rhombohedral MoBe2KF8 in R-3 by r2SCAN+U => mean electron effective mass 37.00 m_e
tetragonal In2RaTe4 in I422 by r2SCAN+rVV10 => mean electron effective mass 0.27 m_e
monoclinic PdCoBi2O6 in P21/c by r2SCAN+U => mean electron effective mass 1.20 m_e
tetragonal Mg14CuCaO16 in P4/mmm by DFT-r2SCAN => mean electron effective mass 5.90 m_e
orthorhombic InSc2CuS4 in Cmcm by DFT-r2SCAN => mean electron effective mass 0.73 m_e
Na3ErY2S6 in C2/m by DFT-r2SCAN => mean electron effective mass 0.57 m_e
orthorhombic ZnMgLa2S5 in Cmc21 by DFT-r2SCAN => mean electron effective mass 0.73 m_e
ScIn(AsO4)2 in I-4m2 by DFT-r2SCAN => mean electron effective mass 0.38 m_e
trigonal OsNaKCl6 in P312 by r2SCAN+rVV10 => mean electron effective mass 15.00 m_e
Sr2AlRuO6 in Fm-3m by DFT-r2SCAN => mean electron effective mass 0.94 m_e
orthorhombic C6H5F3N2OS in Pnma by r2SCAN+rVV10 => mean electron effective mass 19.00 m_e
MgV4O8 in Cm by DFT-HSE06 => mean electron effective mass 2.50 m_e
trigonal CdSmRbCl6 in P-31c by r2SCAN+rVV10 => mean electron effective mass 1.20 m_e
monoclinic CdCu2GeTe3S in Cm by r2SCAN+rVV10 => mean electron effective mass 0.23 m_e
orthorhombic Ca3TeO4Br2 in Amm2 by DFT-r2SCAN => mean electron effective mass 0.92 m_e
CaLaMnSnO6 in P1 by r2SCAN+U => mean electron effective mass 1.90 m_e
monoclinic ZrAg2Rb2Se2S2 in C2 by r2SCAN+rVV10 => mean electron effective mass 0.42 m_e
monoclinic ULi3Te4 in P2/c by r2SCAN+rVV10 => mean electron effective mass 7.60 m_e
monoclinic C11H16Ag4I4N4 in P2/c by r2SCAN+rVV10 => mean electron effective mass 1.20 m_e
monoclinic C20H12Ag2O4 in C2/c by r2SCAN+rVV10 => mean electron effective mass 14.00 m_e
triclinic C4N5S3 in P-1 by r2SCAN+rVV10 => mean electron effective mass 5.70 m_e
C6H6BrClKNO3S in P21/c by r2SCAN+rVV10 => mean electron effective mass 3.80 m_e
trigonal K4H3Br in P-3m1 by r2SCAN+rVV10 => mean electron effective mass 0.56 m_e
monoclinic Sb2S3 (antimony sulfide) in P21/m by r2SCAN+rVV10 => mean electron effective mass 0.34 m_e